Calculated properties

Compound	Symmetry	Case	Method	Result
In4Te2SeS	P3m1	ordered P3m1 structure with 0% unlike-atom pairs	PBE+D3(BJ)	lattice parameter a 4.155 angstrom; cell parameter along the c axis 16.71 angstrom; density ρ 5.487 g/cm3; mean nearest-neighbour distance 2.726 angstrom
InZnSiN3	Cc	+2.4% biaxial strain in (001), no Poisson relaxation	MACE-MPA-0 (machine-learned potential)	strain energy per atom 15.55 meV per atom; average in-plane stress (σxx + σyy)/2 (tensile > 0) 7.975 GPa
Co2ZrSi6	P-3m1	-	revPBE	electronic DOS in a window of about ±0.2 eV centered on the Fermi energy 0.310 states/eV per atom
ZrFe6Ge6	P6/mmm	+2.4% biaxial strain in the (11-20) plane	DFT-r2SCAN	theoretical energy gap 0.00 eV
pyrochlore Lu2Zr2O7	Fd-3m	-	SevenNet-0 (machine-learned potential)	GH 83.84 GPa; modulus of elasticity (Hill average) 216.7 GPa; elastic stiffness coefficient c11 314.1 GPa; elastic stiffness coefficient c12 103.8 GPa; elastic stiffness coefficient c44 72.02 GPa; isotropic Poisson ratio (VRH) 0.292
GeSi3O8	C2/m	+2% (100) biaxial strain	DFT-PBEsol	average volume per atom 8.4 Å³/atom
In7GaP4As4	Pmm2	-	PET-OMAD-S (machine-learned potential)	ΔHf -0.21 eV atom⁻¹
V4Ni4Si5P2	I4/mmm	-	DFT-PBE	net magnetic moment μ 0.00 μ_B/atom
Ge5Si2C	P3m1	-	DFT-PBE	electronic DOS in a window of about ±0.2 eV centered on the Fermi energy 0.074 states/eV per atom
In3GaTeSe3	P3m1	at 1 GPa	PBE+D3(BJ)	lattice parameter a 4.000 angstrom; cell parameter along the c axis 16.50 angstrom; density ρ 5.654 g/cm3; mean nearest-neighbour distance 2.636 angstrom; d_min(Te–first shell) 2.788 angstrom; first-shell Te bond distance (max.) 2.788 angstrom
tetragonal perovskite BaTiO3	-	uniaxially strained by +2% along [100], zero transverse strain	DFT (LDA)	strain energy per atom 4.727 meV per atom; tension-positive uniaxial stress 6.100 GPa
MgCdZn2S4	P3m1	-3% [0001] uniaxial strain	DFT-PBE	hole effective mass mh* harmonically averaged over directions 0.516 m0; strain energy per atom 5.841 meV per atom; tension-positive uniaxial stress -2.661 GPa